Computed values

* zinc-blende tin carbide: HSE06 calculated minimum vertical band gap 1.429 eV
* Zn3SeTe2 [I-4m2, #119], +2.4% uniaxial strain along [001], other dimensions held: PBEsol effective mass of electrons 0.08 m₀
* MgScGaO4 [R3m, #160], +1.5% biaxial strain in the (0001) plane: SevenNet-l3i5 (machine-learned potential) elastic strain energy 4.056 meV atom⁻¹, half-trace of the in-plane stress tensor (compression negative) 3.588 GPa
* LuVIn [Fmm2, #42]: SCAN (remark: doubtful: it includes the strain energy of another functional's geometry) enthalpy of formation -0.2 eV atom⁻¹